We ran DFT (r2SCAN) on antimony interstitial in amorphous La2O3 (charge state +1, ground-state site in each structural model, averaged over models) (remark: a learned potential made the glass) and found that its Sb Bader charge is 0.60 e and its total spin magnetic moment is 0.0 μ_B.
When antimony interstitial in amorphous Ti47N33O20 (inserted into the largest voids, then relaxed, average over sites) is calculated with DFT (r2SCAN) (remark: a learned potential made the glass), the Bader charge of Sb at the saddle point of the lowest-barrier hop is -0.95 e, the volume of the Bader basin of Sb at the easiest hop's saddle is 31.4 Å3, the magnetic moment of Sb at the saddle point of the lowest-barrier hop is 0 μ_B and the first-neighbor distance of Sb at the saddle of the hop with the lowest activation energy is 2.57 Å.